First-principles data

According to r2SCAN + T-matrix and Boltzmann transport, N_i in zinc-blende InP (charge state q = 0, spin S = 1/2, defect density 1×10²⁰ cm⁻³) (remark: this method missed its lab check; leaves out scattering by the defect's spin or reorientation; rough, as an atom is too loosely held to be harmonic) has a lattice thermal conductivity (T = 300 K, boundary mean free path Λ_b = 20 nm) of 3.74 W m⁻¹ K⁻¹, a lattice thermal conductivity (T = 300 K, boundary mean free path Λ_b = 100 nm) of 7.98 W m⁻¹ K⁻¹ and a lattice thermal conductivity (T = 300 K, boundary mean free path Λ_b = 1000 nm) of 14.8 W m⁻¹ K⁻¹.